Simulation summary

GGA-PBEsol gives a neutral Br vacancy (VBr) in Cs$_4$H$_3$Br (Pmmm) (32-atom supercell, elemental reference states) a formation energy of 4.0 eV.

r²SCAN predicts that the cotunnite-type manganous fluoride (010) surface (Pnma) (10.5 Å slab) (remark: not the ground state) has a largest spin moment on one atom of 4.431 μB.

LDA gives SnTiNb$_2$S$_8$ (Cm) (remark: doubtful: it includes the strain energy of another functional's geometry) a formation energy of -1.2 eV/atom.

GGA-PBEsol gives neutral antisite Pt on the Ga sublattice (PtGa) (8-fold site) in La$_2$ScPt$_4$Ga$_3$ (P$\bar{4}$m2) (cell size N$_{atoms}$ = 30) a density of states within about 0.4 eV of the Fermi level of 0.670 states/eV per atom.